Simulation summary

- platinum silicide [Pnma], suspended (100)-oriented film, 0.56 nm in thickness,, 8 atomic planes, both surfaces ending in Si 0.96 Å above the adjacent Pt plane as cut: DFT-r2SCAN relaxed interlayer spacing d_1,2 (layers numbered from the top) 0.762 Å, relaxed interlayer spacing d_2,3 (layers numbered from the top) 0.188 Å, relaxed interlayer spacing d_3,4 (layers numbered from the top) 0.906 Å